Computed values

DFT-PBEsol predicts that NaAg2Bi3ZrS8 [C2/m] has a formation energy of -0.65 eV atom⁻¹.
DFT-r2SCAN gives SrIn2Bi [Pmmn] a formation energy of -0.43 eV atom⁻¹.
PET-OMat-S (machine-learned potential) predicts that SrRuSn3 [I4mm, no. 107] has a formation energy of -0.35 eV atom⁻¹.
r2SCAN+rVV10 gives Sc6As2SeS [Pm] (remark: doubtful: it includes the strain energy of another functional's geometry) a formation energy of -1.44 eV atom⁻¹.
DFT-PBEsol gives TiTa5NiPt [Pmm2, no. 25] a formation energy of -0.31 eV atom⁻¹.
MACE-MPA-0 (machine-learned potential) gives Rb2Te5 [C2/m, no. 12] a formation energy of -0.57 eV atom⁻¹.
DFT-HSE06 gives CaPb4Te5 [I4/m] a formation energy of -0.74 eV atom⁻¹.
optB86b-vdW predicts that TaMo2MnRu2 [I4/mmm, no. 139] (remark: doubtful: it includes the strain energy of another functional's geometry) has a formation energy of 0.02 eV atom⁻¹.